{"compound": "HfRb₄Te₄", "space_group": "I-42m", "method": "DFT (r2SCAN)", "E_form [eV atom⁻¹]": -1.1}
{"compound": "Mn₄SnSe₂Te₃", "space_group": "I-4m2", "method": "DFT (PBEsol)", "E_form [eV atom⁻¹]": 0.0}
{"compound": "In5AlSb3As3", "space_group": "P3m1", "method": "DFT-LDA", "E_form [eV atom⁻¹]": -0.1}
{"compound": "Fe6GaIn", "space_group": "P4/mmm", "method": "hybrid DFT (HSE06)", "remark": "doubtful: it relaxed to a cell whose proportions differ from the given one's by over 8%", "E_form [eV atom⁻¹]": 0.0}
{"compound": "TaGaCa₄O₈", "space_group": "Cmmm", "method": "DFT (r2SCAN)", "E_form [eV atom⁻¹]": -3.1}
{"compound": "Al₂Ni₄La", "space_group": "I4/mmm", "method": "DFT (PBEsol)", "E_form [eV atom⁻¹]": -0.5}
{"compound": "ordered Sr₀.₅Ba₀.₅O₂", "space_group": "C2/m", "method": "hybrid DFT (HSE06)", "E_form [eV atom⁻¹]": -2.0}
{"compound": "MoBaS₄", "space_group": "I4₁/a", "method": "DFT (r2SCAN)", "E_form [eV atom⁻¹]": -1.2}